compound	symmetry	theory	near-Fermi-level density of states (DOS, window half-width ≈ 0.4 eV) [states/eV per atom]
Au5 Ni1 Pd2	C222	HISS	0.349